DFT results

crystal, space group, system, theory, remark, result
silicon, Fd-3m, "ordered alloy with Ti substituting for 1 of 16 Si atoms, Si15Ti (F-43m), uncharged cell, stretched in the [111] direction with all other strains free to relax", r2SCAN meta-GGA, -, deformation energy ΔE at 1% strain in tension 0.9 meV/atom; deformation energy ΔE at 2.5% strain in tension 5.6 meV/atom; deformation energy ΔE at 5% strain in tension 21.9 meV/atom; deformation energy ΔE at 7.5% strain in tension 48.3 meV/atom; deformation energy ΔE at 10% strain in tension 83.7 meV/atom; deformation energy ΔE at 12.5% strain in tension 126.9 meV/atom
amorphous Si3N4 with 4.3 NH2 and 4.3 NH per nm², -, "reaction N-H* + Ru(EtCp)(dmpd) → N-Ru(EtCp)* + Hdmpd (Ru(EtCp)(dmpd) = (2,4-dimethylpentadienyl)(ethylcyclopentadienyl)ruthenium) at a full inhibitor layer of acetylacetone (enol) (bound by Hacac + NH2* → C5H7O2* + NH3; 3.4 per nm²), 1.16 nm² cell, gas at 10 Pa", transition-state theory on rev-vdW-DF2//r²SCAN+rVV10, "not checked against measurements; from a constrained structure, not a true saddle; its edge-sharing tetrahedra may be unusually reactive; one patch of a glass that a learned potential made; other bonds change too; the final products' energy is unknown; the slab has a lower form; with estimated vibrations", "log10 of the site-normalized net reaction rate in s⁻¹ at 150 °C, with competing channels neglected -65.9; log10 of the site-normalized net reaction rate in s⁻¹ at 250 °C, with competing channels neglected -53.4; log10 of the site-normalized net reaction rate in s⁻¹ at 350 °C, with competing channels neglected -45.0"
gas-phase silylation reaction Al(CH3)2Cl + SiH4 → Al(SiH3)(CH3)Cl + CH4, -, -, PW6B95-D3(BJ)//ωB97X-D3(BJ), not checked against measurements, Δ_rH(298 K) -4.0 kJ/mol
zinc-blende SiGe, F-43m, "Ni on Si's site, an ordered alloy, net spin 1 μB at charge +1 and 2 μB at charge 0", DD-r²SCAN, the same atoms are lower as another defect; the spin is unsure, ε(+/0) − E_v 0.07 eV; E_c − ε(+/0) 1.03 eV
aluminum nitride, -, "aluminum interstitial (Al_i), charge 0, spin 1/2, about Cs symmetry, nucleus: N with 5 Al at 1.94 to 2.12 Å, 3.82 Å from the atom with the most spin, mean of 2 alike", HSE06 hybrid DFT, -, principal component of A(¹⁴N) with the smallest absolute value 16.3 MHz; ¹⁴N HFC principal value A_ii (second largest in magnitude) 16.5 MHz; A(¹⁴N) principal value (largest in magnitude) 19.2 MHz; core-polarization contribution to the ¹⁴N isotropic hyperfine coupling constant -0.44 MHz
adsorbed N2H4 on clean anatase-TiO2(101), -, 0.86 intact molecules per nm², r²SCAN+rVV10, -, "deformation energy of the substrate 0.23 eV; adsorbate distortion energy 0.13 eV; interaction term of the adsorption energy, with adsorbate and surface in their deformed geometries -1.82 eV; nonlocal dispersion contribution to the adsorption energy -0.21 eV; ΔZPE of adsorption 0.10 eV; highest adsorbate harmonic frequency 3516 1/cm"
N_O defect in a-Ga-Zn-O (Ga/Zn = 1/5), -, "E_F = E_C, relative to ½N2 and ½O2, O site with Zn neighbors at 1.89, 1.94, 1.96 and 2.19 Å in the pristine host", HISS, "a learned potential made the glass; not checked against measurements, and a related check on crystals missed; one site in one model", "E_form, charge state +1 5.91 eV; E_form, charge state -1 3.31 eV"
silicon carbide, P63mc, "brittle cleavage parallel to the (0001) crystallographic plane, 4H polytype, cleaved between atomic layers 1.89 Å apart, giving one Si-terminated and one C-terminated surface", r2SCAN meta-GGA, -, traction at a rigid opening displacement of 1.05 Å 45.4 GPa; traction at a rigid opening displacement of 1.4 Å 24.5 GPa; traction at a rigid opening displacement of 1.9 Å 8.84 GPa; traction at a rigid opening displacement of 2.6 Å 2.66 GPa; traction at a rigid opening displacement of 3.6 Å 0.55 GPa